monoclinic (P21/c) HfO2 with Y on 3.12% of the cation sites, Gd on 3.12% of the cation sites and compensating vacancies on 1.56% of the O sites, stress-free, one quasi-random Hf30YGdO63 cell / r²SCAN (remark: not checked against measurements) / energy relative to the polar Pca21 phase -47.2 meV per formula unit
amorphous Si3N4 with 4.3 NH2 and 4.3 NH per nm², reaction Ru(C6H6)(chd) → Ru(C6H6)* + chd (Ru(C6H6)(chd) = (benzene)(1,3-cyclohexadiene)ruthenium), 1.16 nm² cell, gas at 10 Pa / transition-state theory on HSE06-D3(BJ)//r²SCAN+rVV10 (remark: r2SCAN+rVV10 missed its lab check on sticking probabilities; a lower path may exist; an upper limit; from a constrained structure, not a true saddle; its edge-sharing tetrahedra may be unusually reactive; one patch of a glass that a learned potential made; the slab has a lower form; with estimated vibrations) / Arrhenius activation energy of the reaction from the adsorbed state (250 °C) 2.65 eV / log10 of the rate constant of the reaction from the adsorbed state in s⁻¹ (250 °C) -12.2 / log10 of the reaction probability per collision (250 °C) -21.3
monoclinic zirconium oxide / rev-vdW-DF2 / shortest O-O distance 2.556 Å / shortest O-Zr distance 2.059 Å / shortest Zr-Zr distance 3.353 Å
Ga-substituted SiGe (F-43m, 3.7% Ga occupancy on the Si site, 8.7×10²⁰ cm⁻³), neutral dopants arranged periodically in an ordered alloy, fixed undoped r2SCAN cell, without spin-orbit interaction / TASK on r²SCAN geometries (remark: the same calculation in HSE06 missed its lab check) / calculated change in the band gap on doping (between the host-like band edges) -0.086 eV
GaN (gallium(III) nitride), Ni_Ga, charge 0, spin 3/2, about C3v symmetry, nucleus: N with 4 Ga at 1.95 to 1.96 Å, 4.9 Å from the atom with the most spin, mean of 6 alike / DD-PBE0 on HSE06 geometries / isotropic ¹⁴N hyperfine coupling a 0.67 MHz / axial ¹⁴N hyperfine coupling b (A∥ = a + 2b) 0.25 MHz / quadrupole coupling eQVzz/h of ¹⁴N -0.06 MHz / net spin on the atom (in its Voronoi cell) 0.011 electrons
monoclinic hafnium dioxide (space group P21/c), Au_i, most stable configuration on the diffusion path / PBEsol (remark: a rival form or path lies close; not checked against measurements) / relaxation volume (charge +3, Fermi level at the valence band top) 13.1 Å³ / relaxation volume (charge +3, Fermi level at the conduction band bottom) 17.6 Å³
low-density amorphous InGaZnO4 (4.75 g/cm³), In atom (with a share of the trapped electrons; neighbours O at 2.20, 2.22 and 2.22 Å; nearest metal In at 3.24 Å; 2.84 Å from the defect) at interstitial H (charge -1; as a hydroxyl; nearest metals Zn at 2.6 Å, In at 2.8 Å, In at 2.8 Å, Zn at 2.9 Å and Zn at 3.1 Å) / LAK on r²SCAN geometries (remark: such values missed their lab check, which had only other elements; a learned potential made the glass; it may ionize in a larger cell; metals trap two of the electrons, and in HSE06 such forms are almost never as stable as charge +1) / quadrupole coupling C_Q of ¹¹⁵In 154 MHz / field-gradient asymmetry η 0.71
Al(C2H5)F adsorbed on Al-terminated Al3Ta(110) / rev-vdW-DF2 / net Bader charge on the adsorbate -0.32 e / work function change on adsorption (one adsorbate per 1.4 nm²) -0.06 eV / highest harmonic wavenumber of the adsorbate 2970 cm-1
process e⁻ + Au(CO) → Au⁻ + CO (DEA, gas phase) / PBE0-D3(BJ)//ωB97X-D3(BJ) (remark: not checked against measurements) / thermochemical threshold energy at 0 K -1.30 eV
step in which adsorbed CH2CH and adsorbed O react to give adsorbed CH2C and adsorbed OH on Cu(111) / r²SCAN+rVV10//rev-vdW-DF2 (remark: the same calculation in rev-vdW-DF2 missed its lab check) / activation barrier from the separately adsorbed reactants 1.02 eV
acetylacetonate transfer from adsorbed Al(CH3CH(CH2)CH3)(acac) to the Al/Ni-terminated NiAl(110) surface leaving adsorbed Al(CH3CH(CH2)CH3), acac: acetylacetonate / rev-vdW-DF2 (remark: this method missed its lab check; DFT didn't follow the whole path) / activation barrier from the adsorbed reactant 1.03 eV
amorphous SiO2 surface bearing 4.1 OH groups per nm², reaction O-H* + Zr(NMe2)4 → O-Zr(NMe2)3* + HNMe2 (Zr(NMe2)4 = tetrakis(dimethylamido)zirconium) at a full inhibitor layer of bis(dimethylamino)dimethylsilane (bound by SiMe2(NMe2)2 + H* → SiC4H12N* + C2H7N; 2.1 per nm²), 1.45 nm² surface unit cell / r²SCAN+rVV10 (remark: one patch of a glass that a learned potential made; the slab has a lower form) / Bader charge of the reacting O atom at the transition state -1.54 e / Bader charge of the reacting H atom at the transition state 0.61 e / Bader charge of the reacting Zr atom at the transition state 2.37 e / Bader charge of the reacting N atom at the transition state -1.27 e
the reactant complex of the gas-phase addition MoO2(acac)2 + H2O → MoO(acac)2(OH)2, singlet; acac: acetylacetonate / ωB97M-V//ωB97X-D3(BJ) (remark: not checked against measurements) / enthalpy at 298 K relative to the separated reactants -29.6 kJ/mol
H-covered, 2×2-reconstructed GaP(001) surface, neutral C atom on P's site, one hydrogen bonded to each dimer, in-plane cell area 1.18 nm² / RPBE//r²SCAN+rVV10 (remark: r2SCAN+rVV10 missed its lab check) / segregation energy from the ninth atomic layer to the top atomic layer (a covered site) (negative if favourable) -0.43 eV / segregation energy from the ninth atomic layer to the top atomic layer (a threefold site next to one anion) (negative if favourable) 0.15 eV / segregation energy from the ninth atomic layer to the third atomic layer (negative if favourable) -0.36 eV / segregation energy from the ninth atomic layer to the fifth atomic layer (negative if favourable) -0.06 eV / segregation energy from the ninth atomic layer to the seventh atomic layer (negative if favourable) -0.08 eV
interstitial O in non-crystalline In-Zn oxide of metal ratio In:Zn = 1:1, at a site where it rests at charge 0 as a peroxide ion, with O bonded to Zn at 1.98 Å, Zn at 2.10 Å, In at 2.62 Å, and O bonded to Zn at 2.03 Å, In at 2.11 Å / HSE06 (remark: a learned potential made the glass; not checked against measurements, and a related check on crystals missed; a single hole may be bound too weakly; one site in one model) / effective correlation energy U -1.11 eV
gas-phase dissociative ionization e⁻ + Sb(vinyl)Cl2 → SbCl2 + C2H3⁺ + 2 e⁻ / PBE0-D3(BJ)//ωB97X-D3(BJ) (remark: not checked against measurements) / thermochemical threshold energy at 0 K 11.46 eV
the reaction CHCCH* → CHC* + CH* on N/Ti-terminated TiN(100) / harmonic transition-state theory on rev-vdW-DF2 (remark: this method missed its lab check on barriers) / log10 of the forward rate constant in s⁻¹ (200 °C) -8.4 / log10 of the forward rate constant in s⁻¹ (300 °C) -4.6 / log10 of the forward rate constant in s⁻¹ (400 °C) -1.9 / log10 of the backward rate constant in s⁻¹ (300 °C, per site at unit coverages) 5.4
F adatom on a freestanding 2H-WS2 monolayer / dielectric-dependent range-separated hybrid r²SCAN (remark: such values missed their lab check) / transition level above valence band (+1/0) 0.87 eV / transition level below conduction band (+1/0) 2.06 eV / transition level relative to the vacuum level (+1/0) -5.56 eV / transition level above valence band (0/-1) 1.55 eV / transition level below conduction band (0/-1) 1.38 eV / transition level relative to the vacuum level (0/-1) -4.88 eV
pristine p(2×2)-reconstructed Si(100) with buckled dimers, Al atom (bonded to 3 Cl, and to Si of the surface) of intact adsorbed AlCl3, coverage = 0.85/nm2 / PBEsol ΔSCF on r²SCAN+rVV10 geometries (remark: not checked against measurements) / core-level Al 2p3/2 binding-energy shift (relative to Al bonded to 3 Cl in gaseous AlCl3) -2.69 eV
antipolar o-Hf0.5Zr0.5O2 (Pbca) doped with 3.12 cat.% Al and with F on 1.56% of the anion sites, unstressed, disorder represented by a single Zr16Hf15AlO63F quasirandom cell / PBEsol (remark: not checked against measurements) / energy relative to the polar Pca21 phase -4.3 meV per formula unit
Ta(NH3)I3* isomerization to Ta(NH2)(HI)I2* on ε-TaN(10-11) (N termination) / harmonic transition-state theory on optB88-vdW//rev-vdW-DF2 (remark: the same calculation in rev-vdW-DF2 missed its lab check on barriers; only an estimate, as no saddle converged) / log10 of the forward rate constant in s⁻¹ (200 °C) -8.7 / log10 of the forward rate constant in s⁻¹ (300 °C) -4.7 / log10 of the forward rate constant in s⁻¹ (400 °C) -1.9 / log10 of the backward rate constant in s⁻¹ (300 °C) 6.4
gas-phase ion-pair formation e⁻ + In(SiMe3)Cl2 → InCl2⁻ + SiMe3⁺ + e⁻ / PBE0-D3(BJ)//ωB97X-D3(BJ) (remark: not checked against measurements) / thermochemical threshold energy at 0 K 5.78 eV
gas-phase reaction Ta(CH3)3Cl2 → Ta(CH3)3Cl + Cl / ωB97M-V//PBE0-D3(BJ) (remark: not checked against measurements) / reaction enthalpy at 298 K 417.9 kJ/mol
Me3SiCl on pristine AlN(10-10), coverage 1.08 per nm², reacted: split into SiC3H9 (on Al and N) and Cl (on Al), 1 Si-Cl bond opened / RPBE-D3//r²SCAN+rVV10 (remark: not checked against measurements; other products may be lower) / reactive adsorption energy from the gas (negative if exothermic) -2.68 eV